First-principles data

crystal & case & method & remark & mean distance moved by the anions relative to the cations [Å] & anion effective charge Z$_{eff}$ averaged over its displacement [e] \\
\hline
wz-GaN:Be,Ge with 12.5% Be and 12.5% Ge as percentages of all cation sites & stress-free, one Ga$_{36}$Be$_{6}$Ge$_{6}$N$_{48}$ SQS, homogeneous ferroelectric reversal along the path through the layered-hexagonal nonpolar reference & r2SCAN+rVV10 & - & 1.252 & -2.98 \\
polar orthorhombic (Pca21) ZrO2 with N on 3.12% of the anion sites and Cl on 3.12% of the anion sites & stress-free, Zr32O60N2Cl2 cell, uniform polarization reversal with oxygen crossing the cation planes, through Pbcm & r2SCAN+rVV10 & - & 0.674 & -2.00 \\
ZrO$_{2}$:(Zn,W) in the polar Pca2₁ phase, on 6.25% and 6.25% of cation sites respectively & fully relaxed at zero stress, one Zr$_{28}$Zn$_{2}$W$_{2}$O$_{64}$ special quasirandom structure, uniform switching path that exchanges the polar and spacer layers & r2SCAN+rVV10 & - & 0.552 & -1.99 \\
polar Pca2₁ phase of Hf$_{0.5}$Zr$_{0.5}$O$_{2}$ with 6.25 cat.% Ce & biaxially strained (+3%) (001) film, single Hf$_{15}$Zr$_{15}$Ce$_{2}$O$_{64}$ SQS, coherent polarization reversal, O-crossing path through Pbcm (cation planes traversed) & r2SCAN+rVV10 & - & 0.780 & -2.12 \\
wz-ZnO:Li,Sc with 8.33% Li and 8.33% Sc as percentages of all cation sites & stress-free, one Zn$_{40}$Li$_{4}$Sc$_{4}$O$_{48}$ SQS, homogeneous ferroelectric reversal along the path through the layered-hexagonal nonpolar reference & r2SCAN+rVV10 & - & 1.123 & -2.01 \\
Hf$_{0.5}$Zr$_{0.5}$O$_{2}$:(Mg,W) in the polar Pca2₁ phase, on 3.12% and 3.12% of cation sites respectively & 0 GPa, one Hf$_{15}$Zr$_{15}$MgWO$_{64}$ quasirandom supercell, spatially uniform +P to −P switching, cross-plane oxygen motion through Pbcm & r2SCAN+rVV10 & - & 0.703 & -2.03 \\
Y/Cl co-substituted polar orthorhombic ZrO$_{2}$, Y at 3.12% of the cation sublattice and Cl at 1.56% of the anion sublattice & zero pressure, single Zr$_{31}$YO$_{63}$Cl SQS realization, uniform (no nucleation or domain walls) switching through the tetragonal phase & r2SCAN+rVV10 & - & 0.588 & -1.92 \\
Hf$_{0.5}$Zr$_{0.5}$O$_{2}$:(Ba,Ta) in the polar Pca2₁ phase, on 3.12% and 6.25% of cation sites respectively & 0 GPa, one Zr$_{15}$Hf$_{14}$Ta$_{2}$BaO$_{64}$ quasirandom supercell, spatially uniform +P to −P switching, cross-plane oxygen motion through Pbcm & r2SCAN+rVV10 & - & 0.691 & -2.03 \\
HfO$_{2}$:(Al,Mo) in the polar Pca2₁ phase, on 6.25% and 3.12% of cation sites respectively & zero pressure, single Hf$_{29}$Al$_{2}$MoO$_{64}$ SQS realization, uniform (no nucleation or domain walls) switching through the tetragonal phase & r2SCAN+rVV10 & the tetragonal structure is distorted & 0.510 & -1.94 \\
polar orthorhombic (Pca21) HfO2 with Gd on 12.5% of the cation sites and compensating vacancies on 3.12% of the O sites & (001) film at -2% biaxial strain, one quasi-random Hf28Gd4O62 cell, uniform polarization reversal through the tetragonal structure & r2SCAN+rVV10 & - & 0.422 & -2.06 \\
O-deficient orthorhombic Pca2_1 Hf$_{0.5}$Zr$_{0.5}$O$_{2}$ with uncompensated vacancies on 1.56% of the O sites & biaxially strained (+2%) (001) film, single Hf$_{16}$Zr$_{16}$O$_{63}$ SQS, coherent polarization reversal, O-crossing path through Pbcm (cation planes traversed) & r2SCAN+rVV10 & - & 0.717 & -2.10 \\
Hf$_{0.5}$Zr$_{0.5}$O$_{2}$:(La,P) in the polar Pca2₁ phase, on 3.12% and 3.12% of cation sites respectively & 0 GPa, one Hf$_{15}$Zr$_{15}$LaPO$_{64}$ quasirandom supercell, spatially uniform +P to −P switching, cross-plane oxygen motion through Pbcm & r2SCAN+rVV10 & - & 0.755 & -2.05 \\
wz-AlN:In,Lu with 8.33% In and 8.33% Lu as percentages of all cation sites & stress-free, one Al$_{40}$In$_{4}$Lu$_{4}$N$_{48}$ SQS, homogeneous ferroelectric reversal along the path through the layered-hexagonal nonpolar reference & r2SCAN+rVV10 & - & 1.186 & -2.98 \\
polar orthorhombic (Pca21) HfO$_{2}$ with Er on 6.25% of the cation sites and compensating vacancies on 1.56% of the O sites & ε = +2% (biaxial), (001) film, Hf$_{30}$Er$_{2}$O$_{63}$ SQS supercell, uniform P reversal, spacer and polar layers trading places & r2SCAN+rVV10 & - & 0.495 & -1.86 \\
Hf$_{0.5}$Zr$_{0.5}$O$_{2}$:(Ca,Ta) in the polar Pca2₁ phase, on 3.12% and 6.25% of cation sites respectively & zero pressure, single Zr$_{15}$Hf$_{14}$Ta$_{2}$CaO$_{64}$ SQS realization, uniform (no nucleation or domain walls) switching through the tetragonal phase & r2SCAN+rVV10 & - & 0.575 & -1.96 \\
polar orthorhombic (Pca21) Hf0.5Zr0.5O2 with Ba on 6.25% of the cation sites and compensating vacancies on 3.12% of the O sites & (111) film at 0% biaxial strain, one quasi-random Hf15Zr15Ba2O62 cell, uniform polarization reversal with oxygen crossing the cation planes, through Pbcm & r2SCAN+rVV10 & - & 0.646 & -2.04 \\
polar orthorhombic (Pca21) ZrO$_{2}$ with Be on 3.12% of the cation sites and compensating vacancies on 1.56% of the O sites & biaxially strained (-2%) (111) film, single Zr$_{31}$BeO$_{63}$ SQS, coherent polarization reversal, O-crossing path through Pbcm (cation planes traversed) & r2SCAN+rVV10 & - & 0.747 & -1.99 \\
polar Pca2₁ phase of Hf$_{0.5}$Zr$_{0.5}$O$_{2}$ with 6.25 cat.% Sn & biaxially strained (+2%) (001) film, single Hf$_{15}$Zr$_{15}$Sn$_{2}$O$_{64}$ SQS, coherent polarization reversal, O-crossing path through Pbcm (cation planes traversed) & r2SCAN+rVV10 & - & 0.763 & -2.09 \\
polar orthorhombic (Pca21) HfO$_{2}$ with La on 6.25% of the cation sites and compensating vacancies on 1.56% of the O sites & ε = +1% (biaxial), (111) film, Hf$_{30}$La$_{2}$O$_{63}$ SQS supercell, uniform P reversal, spacer and polar layers trading places & r2SCAN+rVV10 & - & 0.490 & -1.94 \\
polar orthorhombic (Pca21) HfO$_{2}$ with Lu on 6.25% of the cation sites and compensating vacancies on 1.56% of the O sites & ε = -2% (biaxial), (001) film, Hf$_{30}$Lu$_{2}$O$_{63}$ SQS supercell, uniform P reversal, spacer and polar layers trading places & r2SCAN+rVV10 & - & 0.568 & -2.02 \\
polar orthorhombic (Pca21) HfO2 with Al on 12.5% of the cation sites and W on 6.25% of the cation sites & stress-free, one quasi-random Hf26Al4W2O64 cell, uniform polarization reversal with oxygen crossing the cation planes, through Pbcm & r2SCAN+rVV10 & - & 0.814 & -2.05 \\
O-deficient orthorhombic Pca2_1 Hf$_{0.5}$Zr$_{0.5}$O$_{2}$ with uncompensated vacancies on 3.12% of the O sites & ε = +2% (biaxial), (111) film, Hf$_{16}$Zr$_{16}$O$_{62}$ SQS supercell, uniform P reversal, spacer and polar layers trading places & r2SCAN+rVV10 & - & 0.542 & -2.01 \\
wurtzite AlN with Li on 2.08% of the cation sites and Ti on 4.17% of the cation sites & stress-free, one quasi-random Al45Ti2LiN48 cell, uniform polarization reversal through the layered hexagonal structure & r2SCAN+rVV10 & - & 1.165 & -2.98 \\
polar Pca2₁ phase of HfO$_{2}$ with 12.5 cat.% Ti & ε = +2% (biaxial), (111) film, Hf$_{28}$Ti$_{4}$O$_{64}$ SQS supercell, uniform P reversal, spacer and polar layers trading places & r2SCAN+rVV10 & - & 0.455 & -1.91 \\
polar orthorhombic (Pca21) Hf0.5Zr0.5O2 with Sc on 12.5% of the cation sites and compensating vacancies on 3.12% of the O sites & (001) film at 0% biaxial strain, one quasi-random Hf14Zr14Sc4O62 cell, uniform polarization reversal through the tetragonal structure & r2SCAN+rVV10 & - & 0.463 & -1.96 \\
polar orthorhombic (Pca21) HfO2 with Sc on 12.5% of the cation sites and compensating vacancies on 3.12% of the O sites & (001) film at -2% biaxial strain, one quasi-random Hf28Sc4O62 cell, uniform polarization reversal with oxygen crossing the cation planes, through Pbcm & r2SCAN+rVV10 & includes an atom's hop to another site & 0.747 & -1.98 \\
HfO$_{2}$ in the polar orthorhombic Pca2_1 structure with Al replacing 6.25% and Gd replacing 6.25% of the cations, charge-balanced by vacancies on 3.12% of the O sites & 0 GPa, one Hf$_{28}$Al$_{2}$Gd$_{2}$O$_{62}$ quasirandom supercell, spatially uniform +P to −P switching, cross-plane oxygen motion through Pbcm & r2SCAN+rVV10 & the polar phase is strongly distorted & 0.909 & -2.01 \\
wurtzite ZnO alloyed with Ca at 8.33% of the cation sites & (0001) thin film, in-plane biaxial strain +3%, one Zn$_{44}$Ca$_{4}$O$_{48}$ quasirandom supercell, homogeneous ferroelectric switching along the path through the planar h-BN-like configuration & r2SCAN+rVV10 & - & 0.967 & -2.10 \\
polar orthorhombic (Pca21) Hf$_{0.5}$Zr$_{0.5}$O$_{2}$ with Gd on 12.5% of the cation sites and compensating vacancies on 3.12% of the O sites & ε = +2% (biaxial), (001) film, Hf$_{14}$Zr$_{14}$Gd$_{4}$O$_{62}$ SQS supercell, uniform P reversal, spacer and polar layers trading places & r2SCAN+rVV10 & - & 0.401 & -1.90 \\